{"compound": "Cl on O's site in amorphous InGaZnO4", "system": "charge -1, as a chloride ion, with two electrons trapped near it, with Cl bonded to In at 2.50 Å, In at 2.74 Å", "method": "r²SCAN", "remark": "a learned potential made the glass", "ω_max of the defect (harmonic, host fixed) [1/cm]": 257, "Bader partial charge on that chlorine [e]": -0.65}
{"compound": "gas-phase reaction Ir(acac)(CO)2 + H2 → IrH(CO)2 + Hacac", "system": "acac: acetylacetonato", "method": "r2SCAN-D4//PBE0-D3(BJ)", "remark": "not checked against measurements", "enthalpy of reaction at 298 K [kJ mol⁻¹]": 191.2}
{"compound": "Σ13 (510)[001] symmetric tilt grain boundary in CsCl-type NiAl", "method": "PBEsol + Landauer transport", "remark": "the same calculation in r2SCAN missed its lab check on pure metals' clean boundaries", "area-specific resistance [fΩ m²]": 0.459, "R̄ [%]": 31.3, "area-normalised Landauer conductance, G/A [×10¹⁵ S/m²]": 0.6828}
{"compound": "polar Pca2₁ HfO2 containing Al on 12.5% of cation sites together with compensating O-site vacancies on 3.12% of O sites", "system": "(001) film, -2% biaxial strain, one Hf28Al4O62 SQS", "method": "LDA", "remark": "not checked against measurements; a more distorted form of the stress-free polar phase is lower", "unit-cell parameter a [Å]": 5.079, "lattice constant b [Å]": 4.838, "c-axis length [Å]": 5.037}
{"compound": "AlCl3 adsorbed on 4H-SiC(000-1) with monolayer H termination of the top C atoms", "system": "non-dissociative adsorption, θ = 1.02 nm⁻²", "method": "RPBE-D3//r2SCAN+rVV10", "remark": "not checked against measurements; counts from the monomer, though the vapour can be largely dimers", "adsorbate binding energy Eb (more negative = stronger binding) [eV]": -0.53}
{"compound": "beryllium-doped tetragonal Hf0.5Zr0.5O2 (space group P42/nmc) with Be on 3.12% of its cation sites and compensating vacancies on 1.56% of its O sites", "system": "Zr16Hf15BeO63 SQS supercell, one configuration, matched to the polar phase's (001) plane at +2% biaxial strain, own lowest-energy orientation", "method": "r²SCAN", "remark": "not checked against measurements; the tetragonal cell is distorted, and is tetragonal only on average", "min(apc, bpc, cpc) [Å]": 5.125, "pseudocubic lattice parameter bpc, with apc ≤ bpc ≤ cpc [Å]": 5.150, "pseudocubic long-axis length [Å]": 5.366}
{"compound": "TiB2", "space_group": "P6/mmm", "system": "substitutional cobalt on the titanium site", "method": "optB86b-vdW on r2SCAN geometries", "remark": "not checked against measurements; may not be converged with the cell's size", "dissolution energy of Co with elemental bulk Co and Ti as reference states [eV]": 4.34}
{"compound": "β-Si3N4", "space_group": "P63/m", "system": "vacancy of N, on the N site with 3 Si neighbours at a mean 1.74 Å, net spin 1 μB at charge 0 and 0 μB at charge -1, in a metastable form at charge 0", "method": "r²SCAN", "remark": "such values missed their lab check", "0 K emission peak width (FWHM) for capture of a CBM electron by the 0 charge state [eV]": 0.60, "spectral width of the emission at T = 0 K (h⁺ capture, initial q = -1) [eV]": 0.59}
{"compound": "layered hexagonal GaN doped with 33.3 cat% Sc, held flat", "system": "in-plane lattice fixed to that of wurtzite (0001) at +1% biaxial strain, one Ga32Sc16N48 special quasirandom structure", "method": "LDA", "remark": "not checked against measurements", "energy referenced to the wurtzite film [meV per formula unit]": 252.4}
{"compound": "Y-doped wurtzite Al0.67Sc0.33N with Y on 8.33% of cation sites", "system": "(0001) film, -2% biaxial strain, one Al28Sc16Y4N48 SQS, single-domain", "method": "r2SCAN+rVV10", "clamped-ion contribution to the piezoelectric constant e33 [C/m²]": -0.63, "internal-strain contribution to the piezoelectric constant e33 [C/m²]": 2.63, "C33 (clamped-ion) [GPa]": 370}
{"compound": "aqueous conversion of [Hf(C5H7O2)(OH)3(H2O)] (distorted octahedral, singlet, ligand bound by 2 carbonyl O) to [Hf(C5H7O2)(OH)3] (trigonal bipyramidal, singlet, ligand bound by 2 carbonyl O)", "system": "balanced by liquid water; ligand, in any protonation state: acetylacetonate", "method": "PBE0-D3(BJ)/SMD//B3LYP-D4 with no outer waters", "remark": "not checked against measurements", "ΔG⦵ at 25 °C [kJ mol⁻¹]": 15.3}
{"compound": "amorphous Ga-Zn-O with Ga:Zn = 2:1", "system": "O atom (bonded to 2 Ga and 1 Zn; 2.74 Å from the defect) at interstitial H (charge -1; as H on metal; nearest metals Ga at 1.6 Å, Ga at 2.1 Å, Ga at 2.9 Å, Zn at 3.1 Å and Zn at 3.2 Å)", "method": "r²SCAN", "remark": "such values missed their lab check; a learned potential made the glass; usually not the lowest form at this charge; includes a lasting rearrangement of the glass; the sign means little, as η is near 1", "NQCC C_Q for ¹⁷O [MHz]": -5.19, "EFG asymmetry parameter η": 0.96}